RPBE//r2SCAN+rVV10 run on otherwise clean (2×4)-reconstructed (001) surface of GaP with mixed dimers, reaction Cl* → Cl(g) (desorption of a radical) at a surface Ga atom, a neighbouring P bears nothing, 2.36 nm² cell (remark: not checked against measurements) finished: desorption energy = 2.51 eV
RPBE run on H diffusion along the coincidence interface of Ru(0001) with N-terminated WC-type TaN(0001), matched at 16:13 surface cells, rotated by 13.9°, TaN strained by 2.2% and 2.2% (remark: the same calculation in r2SCAN missed its lab check; an idealized interface) finished: energy of the substitutional H above the most stable state of H there = 0.00 eV, energy of the interstitial H above the most stable state of H there = 0.03 eV
ωB97M-V//ωB97X-D3(BJ) run on reaction of W(NH2)Cl5 with NH3 to form W(NH2)2Cl4 and HCl in the gas phase (remark: this method missed its lab check on activation energies) finished: activation enthalpy at 298 K (from separated reactants, singlet path) = 30.4 kJ/mol
r2SCAN molecular dynamics run on monoclinic HfO2(-111), bare before 0.8 nm⁻² of HF was added, recoil ejection of HfF from the surface, kick along the outward normal to the group HfF as a whole with ligands that it shared with its neighbours, which has 6 Hf-O and 1 F-Hf bonds to the surface and whose Hf lies 1.71 Å below the highest atom, 1.31 nm² cell at 0 K, one trajectory after a recoil of 16.88 eV, the departing fragment being the kicked atoms with any ligands that hung on them, less any that have broken away (remark: may be off, as the trajectory didn't conserve energy well) finished: force pulling the departing fragment back (at 162.01 fs) = 2.14 eV/Å, force pulling the departing fragment back (at 229.96 fs) = 1.64 eV/Å, force pulling the departing fragment back (at 333.13 fs) = 0.66 eV/Å
r²SCAN run on initially bare Al(110), then modified (added O: 4.4 per nm²), recoil ejection of AlO from the surface, kick along the outward normal to the group AlO as a whole with ligands that it shared with its neighbours, which has 1 Al-Al, 3 Al-O and 1 O-Al bonds to the surface and whose Al lies 0.94 Å below the highest atom, 0.90 nm² cell at 0 K (remark: this method missed its lab check on differences between elements' cohesive energies) finished: frozen-atom removal energy (to take neutral AlO far away with every atom frozen) = 10.36 eV
HSE06 run on wurtzite GaN (P63mc), Au on Ga's site, charge +1, spin 3/2, about C3v symmetry, nucleus: N with 3 Ga at 1.95 to 1.96 Å and 1 Au at 2.12 Å, 2.12 Å from the atom with the most spin, mean of 4 alike finished: net p spin on the atom (in its PAW sphere) = 0.315 electrons
HISS run on baddeleyite (ZrO2), As(O), on the O site with 3 Zr neighbours at a mean 2.09 Å, net spin 0 μB at charge +3 and 1 μB at charge +2, in a metastable form at charge +3 (remark: it has rearranged away from the named sites; one charge is never the lowest (negative U); the host also self-traps holes; such values missed their lab check) finished: vertical emission energy if radiative (hole capture at charge +2) = 1.67 eV, vertical photoionization energy (hole release from charge +3) = 5.02 eV
PBEsol run on uncovered (0001) face of ruthenium, band of the rock of CH3 bonded to three Ru (the lower in wavenumber of 2 such; one mode per cell) at the reacting site after the step AlMe2(OiPr) → AlMe(OiPr)* + Me*, 1.0 nm² cell (remark: such values missed their lab check in r2SCAN+rVV10; the product may have lower forms) finished: harmonic wavenumber = 414 cm-1